Simulation summary

[GFN1-xTB (tight binding)] tetragonal ordered Zr₀.₂₅Ti₀.₇₅O₂ [No. 115], +2.4% biaxial strain in the (001) plane, other dimensions held: calculated band gap = 1.6 eV
[LAK] orthorhombic ordered SnHf₀.₅Ti₀.₅O₃ [No. 38], +1.2% uniaxial strain along [001]: calculated band gap = 2.3 eV